formula, case, functional, remark, result
Br on Te's site in free-standing monolayer 2H-MoTe2, -, HSE06, "may be a broken-symmetry spin state; such sites, shapes and spins missed their lab check", total magnetic moment (spin only) in charge state 0 1 μ_B
N-vacancy defect near the interface between Si3N4 and Si(111), "d = 5.1 Å from interface 2 into a-Si3N4, local coordination 3 × Si", HSE06, one site in one model, "net spin moment of the cell at charge 0 1 μ_B; smallest Si-Si interatomic distance across the vacant site (charge state 0) 2.54 Å; Hirshfeld spin moment of the Si atom carrying the most spin, charge state 0 0.40 μ_B"
O-vacancy defect near the interface between SiO2 and Si(110), "d = 0.2 Å from interface 1 into a-SiO2, local coordination 2 × Si", HSE06, one site in one model, net spin moment of the cell at charge 0 0.00 μ_B; smallest Si-Si interatomic distance across the vacant site (charge state 0) 2.43 Å
iridium atom replacing tungsten in a free-standing 2H-WSe2 monolayer, -, HSE06, "such sites, shapes and spins missed their lab check", "total magnetic moment (spin only) in charge state +2 1 μ_B; nearest-neighbour Ir–Se distance in charge state +2 2.45 Å; q_Bader(Ir), charge state +2 -0.03 e; total magnetic moment (spin only) in charge state +1 0.0 μ_B; nearest-neighbour Ir–Se distance in charge state +1 2.43 Å; q_Bader(Ir), charge state +1 -0.03 e"
V_O defect in the interface region of a-Al2O3 on a-InGa3Zn2O8, "d = 5.2 Å from interface 1 into a-Al2O3, local coordination 4 × Al", HSE06, one site in one model, net spin moment of the cell at charge 0 0.00 μ_B; smallest Al-Al interatomic distance across the vacant site (charge state 0) 2.68 Å
Al2O3/Al0.25Ga0.75N(0001) interface with a nearby oxygen vacancy, "1.1 Å deep in a-Al2O3 on N-face Al0.25Ga0.75N (000-1), interface 2, 3 Al neighbours", HSE06, one site in one model; the defect moves or rebonds away from this site, "net spin moment of the cell at charge +1 1 μ_B; smallest Al-Al interatomic distance across the vacant site (charge state +1) 2.99 Å; Hirshfeld spin moment of the Ga atom carrying the most spin, charge state +1 0.17 μ_B"
C on Se's site in free-standing monolayer MoSSe (Janus 2H), -, HSE06, "such sites, shapes and spins missed their lab check", "total magnetic moment (spin only) in charge state -1 1 μ_B; nearest-neighbour C–Mo distance in charge state -1 2.03 Å; q_Bader(C), charge state -1 -0.96 e"
an O vacancy near the interface of HfSiO4 on Si(001), "5.7 Å into the amorphous HfSiO4 from interface 2, the lower (001) face of Si against HfSiO4, at a site bonded to 2 Si", HSE06, one site in one model, "net spin moment of the cell at charge +1 1 μ_B; smallest Si-Si interatomic distance across the vacant site (charge state +1) 3.49 Å; Hirshfeld spin moment of the Si atom carrying the most spin, charge state +1 0.59 μ_B"
silicon in place of carbon close to where SiO2 meets the polar surfaces of the 4H polytype of SiC, "3.8 Å from the SiO2/4H-SiC(0001) interface (Si face, interface 1), on the SiC side, site bonded to 4 Si", HSE06, one site in one model, "net spin moment of the cell at charge +1 1 μ_B; length of the shortest bond formed by the Si atom, with Si, in the +1 charge state 2.175 Å; partial charge of the silicon atom from intrinsic atomic orbitals, charge state +1 -0.10 e; Hirshfeld spin moment of the Si atom carrying the most spin, charge state +1 0.23 μ_B"
titanium ad-atom on a single freestanding sheet of 2H-phase MoSe2, -, HSE06, "such sites, shapes and spins missed their lab check", "total magnetic moment (spin only) in charge state +2 2 μ_B; nearest-neighbour Ti–Se distance in charge state +2 2.54 Å; vertical height of Ti above the outermost atomic layer of the monolayer, charge state +2 1.60 Å; q_Bader(Ti), charge state +2 1.36 e; total magnetic moment (spin only) in charge state +1 3 μ_B; nearest-neighbour Ti–Se distance in charge state +1 2.57 Å"
Sb adsorbed on free-standing single-layer InSe, -, HSE06, "such sites, shapes and spins missed their lab check", "total magnetic moment (spin only) in charge state +2 1 μ_B; nearest-neighbour Sb–Se distance in charge state +2 2.62 Å; vertical height of Sb above the outermost atomic layer of the monolayer, charge state +2 1.71 Å; q_Bader(Sb), charge state +2 0.85 e; total magnetic moment (spin only) in charge state +1 2 μ_B; nearest-neighbour Sb–Se distance in charge state +1 2.59 Å"
S/SiO2 (one atom on a pristine free-standing hexagonal bilayer), at its deepest site, rev-vdW-DF2 on r2SCAN+rVV10 geometries, -, net spin magnetisation 2 μ_B
Sn_Ga+F near the a-SiO2/a-InGaZnO4 interface (model 2), distance from interface 1 into the amorphous InGaZnO4: 3.9 Å, HSE06, one site in one model, net spin moment of the cell at charge 0 0.00 μ_B
Si on Sn's site in free-standing monolayer 1T-SnS2, -, HSE06, "such sites, shapes and spins missed their lab check", "total magnetic moment (spin only) in charge state +2 0.0 μ_B; nearest-neighbour Si–S distance in charge state +2 2.12 Å; q_Bader(Si), charge state +2 2.67 e; total magnetic moment (spin only) in charge state +1 1 μ_B; nearest-neighbour Si–S distance in charge state +1 2.27 Å; q_Bader(Si), charge state +1 2.49 e"
V substituting for W in a free-standing 2H-WS2 monolayer, -, HSE06, "such sites, shapes and spins missed their lab check", "total magnetic moment (spin only) in charge state -1 0.0 μ_B; nearest-neighbour V–S distance in charge state -1 2.34 Å; q_Bader(V), charge state -1 1.45 e"
an Al dangling bond (backed by three N) near the interface of Si3N4 on the polar faces of Al0.25Ga0.75N, "0.7 Å into the Al0.25Ga0.75N from interface 1, the metal face, (0001), of Al0.25Ga0.75N against Si3N4", HSE06, one site in one model, "net spin moment of the cell at charge 0 1 μ_B; length of the shortest bond formed by the Al atom, with N, charge state 0 1.916 Å; partial charge of the aluminum atom from intrinsic atomic orbitals, charge state 0 0.74 e; Hirshfeld spin moment of the Al atom carrying the most spin, charge state 0 0.45 μ_B"
V_O with added F near the a-Al2O3/a-SiO2 interface, distance from interface 1 into the amorphous Al2O3: 0.6 Å, HSE06, one site in one model, "net spin moment of the cell at charge 0 1 μ_B; length of the shortest bond formed by the F atom, with Si, charge state 0 1.629 Å; partial charge of the fluorine atom from intrinsic atomic orbitals, charge state 0 -0.46 e; Hirshfeld spin moment of the Al atom carrying the most spin, charge state 0 0.32 μ_B"
amorphous SiOₓ (x = 1.75) containing one interstitial Cu atom, "charge state 0, averaged over cells", r2SCAN, the glass is a bond-switching model, "total magnetisation at the starting point of the migration path 1 μ_B; d_min(Cu–X), X = any atom, migration initial state 2.12 Å; host strain energy at the start of the migration path 0.41 eV"
W on Ga's site with added F near the interface of amorphous Al2O3 on amorphous InGaZnO4, 0.5 Å into the amorphous InGaZnO4 from interface 1, HSE06, one site in one model, "net spin moment of the cell at charge +1 1 μ_B; Hirshfeld spin moment of the W atom carrying the most spin, charge state +1 0.74 μ_B"
chlorine atom replacing sulfur in a free-standing 2H-MoS2 monolayer, -, HSE06, "the spin is unsure; such sites, shapes and spins missed their lab check", total magnetic moment (spin only) in charge state -1 2 μ_B
"isolated bromine atom on freestanding graphene with a one-ring, six-atom nanopore whose 6 rim carbons are replaced by nitrogen", as landed, rev-vdW-DF2 on r2SCAN+rVV10 geometries, -, net spin magnetisation 1 μ_B
N-vacancy defect near the interface between Si2N2O and Si(001), "d = 0.7 Å from interface 2 into a-Si2N2O, local coordination 3 × Si", HSE06, one site in one model; the defect moves or rebonds away from this site, net spin moment of the cell at charge +1 0.00 μ_B; smallest Si-Si interatomic distance across the vacant site (charge state +1) 2.43 Å
undercoordinated Si atom with three Si neighbours near the interface of an Al2O3/SiO2 stack on Si(001), "interface 1 (SiO2 on the upper Si(001) face), 0.5 Å into the Si", HSE06, one site in one model, "net spin moment of the cell at charge +1 0.00 μ_B; length of the shortest bond formed by the Si atom, with Si, in the +1 charge state 2.302 Å; partial charge of the silicon atom from intrinsic atomic orbitals, charge state +1 0.21 e"
V_O defect in the interface region of a-HfO2 on a-In2O3, "z = 1.7 Å into a-HfO2 (z = 0 at interface 2), bonding neighbors: 3 Hf, 1 In", HSE06, one site in one model, net spin moment of the cell at charge +2 0.00 μ_B; smallest Hf-Hf interatomic distance across the vacant site (charge state +2) 3.35 Å
one H atom on free-standing pristine graphene, at the transition state for passing through, HSE06-D3(BJ) on r2SCAN+rVV10 geometries, the spin state depends on the k-mesh, net spin magnetisation 1 μ_B
Ga dangling bond (backed by three N) with Si in place of the Ga near the interface of SiO2 on the polar faces of Al0.25Ga0.75N, "within Al0.25Ga0.75N at 0.6 Å from interface 1, formed by SiO2 and the metal-polar (0001) surface of Al0.25Ga0.75N", HSE06, one site in one model; the defect moves or rebonds away from this site, "net spin moment of the cell at charge -2 0.00 μ_B; length of the shortest bond formed by the Si atom, with N, charge state -2 1.788 Å; partial charge of the silicon atom from intrinsic atomic orbitals, charge state -2 0.70 e"
P on S's site in free-standing monolayer 1T-HfS2, -, HSE06, "such sites, shapes and spins missed their lab check", "total magnetic moment (spin only) in charge state 0 1 μ_B; nearest-neighbour P–Hf distance in charge state 0 2.59 Å; q_Bader(P), charge state 0 -1.00 e; total magnetic moment (spin only) in charge state -1 0.0 μ_B; nearest-neighbour P–Hf distance in charge state -1 2.51 Å; q_Bader(P), charge state -1 -1.31 e"
an O vacancy near the interface of amorphous HfO2 on amorphous InGaZn4O7, "4.0 Å into the amorphous InGaZn4O7 from interface 1, at a site bonded to 1 In + 3 Zn", HSE06, one site in one model, "net spin moment of the cell at charge 0 0.00 μ_B; shortest interatomic distance across the vacant site, Zn-In, for charge state q = 0 2.65 Å"
N substitutional at the O site of freestanding single-layer BiOCl, -, HSE06, "such sites, shapes and spins missed their lab check", "total magnetic moment (spin only) in charge state 0 1 μ_B; nearest-neighbour N–Bi distance in charge state 0 2.26 Å; q_Bader(N), charge state 0 -1.15 e; total magnetic moment (spin only) in charge state -1 0.0 μ_B; nearest-neighbour N–Bi distance in charge state -1 2.23 Å; q_Bader(N), charge state -1 -1.49 e"
C on S's site in free-standing monolayer SnS (puckered), -, HSE06, "such sites, shapes and spins missed their lab check", "total magnetic moment (spin only) in charge state 0 0.0 μ_B; nearest-neighbour C–S distance in charge state 0 1.82 Å; q_Bader(C), charge state 0 -1.19 e; total magnetic moment (spin only) in charge state -1 1 μ_B; nearest-neighbour C–Sn distance in charge state -1 2.18 Å; q_Bader(C), charge state -1 -1.48 e"
single Br atom on a freestanding 1H-WS2 monolayer with one S vacancy in the top surface, at the transition state for permeation, rev-vdW-DF2 on r2SCAN+rVV10 geometries, bonds of the sheet break open, net spin magnetisation 1 μ_B
O vacancy near the interface of amorphous HfO2 on monolayer WS2, "d = 6.1 Å from interface 1 into a-HfO2, local coordination 3 × Hf", HSE06+D3(BJ), one site in one model, net spin moment of the cell at charge +2 0.00 μ_B; smallest Hf-Hf interatomic distance across the vacant site (charge state +2) 3.63 Å